First-principles data

With PBE+rVV10L, we obtain for a sheet of Ti2Se3S (+3% biaxial strain in its plane) an elastic strain energy of 18.54 meV per atom and a mean normal membrane stress (tension positive) of 2.753 N/m.
Calculations on Hf1 O2 in Pca2_1, #29 (+2.4% biaxial (001) strain at constant perpendicular cell length) with SevenNet-l3i5 (machine-learned potential) yield an elastic strain energy of 17.04 meV per atom and an average in-plane stress (tensile positive) of 8.216 GPa.